| compound | space group | method | result |
|---|---|---|---|
| Ga1 Si3 Y3 | Imm2, No. 44 | r²SCAN | interband ε2 (0.5 eV) 37; interband ε2 (0.75 eV) 33; interband ε2 (1 eV) 24; interband ε2 (1.25 eV) 18; interband ε2 (1.5 eV) 15; interband ε2 (2 eV) 21 |
| Hf1 Pd1 Zn1 Zr1 | P4mm, No. 99 | r²SCAN | net magnetic moment 0.00 μB/atom |
| Pb5TeO8 | P21/c | r²SCAN | field gradient Vzz (Te) 7.06 ×10²¹ V/m²; field gradient's asymmetry (Te) 0.58 |
| C<sub>18</sub>H<sub>15</sub>ClN<sub>2</sub>O<sub>2</sub> | P-1, No. 2 | r²SCAN+rVV10 | volume 9.5 Å³/atom |